Simulation summary

crystal & symmetry & case & functional & remark & result \\
\hline
HfZr$_{2}$Ru$_{3}$ (10$\bar{1}$0) surface & P$\bar{3}$m1 & 11.8 Å film & HSE06 & doubtful: it includes the strain energy of another functional's geometry & surface formation energy 2.64 J m⁻² \\
Y3PSe2 & P-3m1 & (10-10) surface, 13.8 Å film & PET-OMat-S (machine-learned potential) & - & surface formation energy 0.99 J m⁻² \\
Sr$_{2}$Cu$_{2}$ZrSe$_{5}$ & C2/m & Vac$_{\mathrm{Cu}}^{0}$, 30-atom cell, from the pure elements & PET-OMat-S (machine-learned potential) & - & formation energy E$_{f}$ 0.39 eV \\
ordered In$_{0.5}$Ga$_{0.5}$Sb & Pm & Vac$_{\mathrm{Sb}}^{0}$ (site 2 of 6), 24-atom cell, from the pure elements & LDA & doubtful: it includes the strain energy of another functional's geometry & formation energy E$_{f}$ 2.37 eV \\
Ti$_{6}$CoGa$_{2}$ & P$\bar{6}$2m & - & PBEsol & - & E$_{f}$ -0.40 eV atom⁻¹ \\
YIrGa (001) surface & Pnma & 11.5 Å film & HSE06 & - & electronic density of states near the Fermi level (within about 0.2 eV) 0.524 states/eV per atom \\
VSn$_{2}$ (100) surface & I4/mcm & 10.0 Å film & PBEsol & - & surface formation energy 1.69 J m⁻² \\
LiCdBO$_{3}$ (001) surface & P$\bar{1}$ & 11.0 Å film & HSE06 & - & E$_{vac}$ − E$_{VBM}$ 6.91 eV \\
Nb$_{2}$B$_{3}$ (001) surface & Cmcm & 9.3 Å film & optPBE-vdW & - & computed E$_{gap}$ 0.00 eV \\
Sr$_{2}$CeO$_{4}$ (010) surface & Pbam & 10.3 Å film & HISS+SOC & - & computed E$_{gap}$ 4.59 eV \\
Na$_{2}$H$_{4}$NiSe$_{2}$O$_{10}$ & P$\bar{1}$ & Te$_{\mathrm{Se}}$, 1 in 4 & r2SCAN+rVV10 & doubtful: it includes the strain energy of another functional's geometry & substitution energy E$_{sub}$ -0.06 eV \\
CaPb2Br6 & - & S substituting for Br (next to 3 Pb) in a sheet, 1 in 18 & HSE06 & - & EA 6.28 eV \\
SrRhZnIn (11$\bar{2}$0) surface & R3m & 8.8 Å film & PBEsol & - & computed E$_{gap}$ 0.00 eV \\
Ti2Ir2In & P4/mbm & neutral Ti vacancy, 30-atom cell, from the pure elements & r2SCAN & - & formation energy E$_{f}$ 3.86 eV \\
Sn$_{6}$Ge$_{5}$Si & P3m1 & Ga$_{\mathrm{Sn}}$ (site 4 of 6), 1 in 24 & PET-MAD-S 1.6 (machine-learned potential) & - & substitution energy E$_{sub}$ -0.22 eV \\
CaRh$_{2}$Al$_{2}$ (100) surface & P4/nmm & 8.5 Å film & r2SCAN+rVV10 & doubtful: it includes the strain energy of another functional's geometry & surface formation energy 1.69 J m⁻² \\
K$_{2}$Ag$_{2}$GeSe$_{4}$ (010) surface & Fddd & 10.2 Å film & rSCAN & - & E$_{vac}$ − E$_{VBM}$ 5.44 eV \\
Hf$_{2}$TaS$_{3}$Te$_{3}$ & - & Bi$_{\mathrm{Te}}$ (site 2 of 3) in a sheet, 1 in 9 & r2SCAN-L & - & electronic density of states near the Fermi level (within about 0.4 eV) 0.404 states/eV per atom \\
Bi2Ge3O9 & P63/m & - & SevenNet-0 (machine-learned potential) & - & E$_{f}$ -1.58 eV atom⁻¹ \\
Sc$_{4}$Si$_{3}$GeO$_{14}$ & P1 & - & r2SCAN & - & calculated density 3.621 g/cc; average nearest-neighbor distance 1.728 Å; unit-cell parameter a 4.749 Å; unit-cell edge length b 5.320 Å; lattice parameter c 10.25 Å; average distance between Si and its 4 nearest neighbours 1.629 Å \\
TeO$_{2}$ (100) surface & Ima2 & 10.4 Å film & LDA & doubtful: the cells may differ in a second way, such as a distortion that only some of them made, so their differences needn't come from the stated change & EA 4.53 eV \\
CdS (11$\bar{2}$0) surface & R3m & 6.2 Å film & HSE06 & - & surface formation energy 0.41 J m⁻² \\
Ti4CuTe8 & F-43m & - & PBEsol & - & volume per atom 25.7 Å³/atom \\
CuC$_{3}$NH$_{4}$I & - & Vac$_{\mathrm{N}}^{0}$ in a sheet, 40-atom cell & LDA & - & electron work function 4.88 eV \\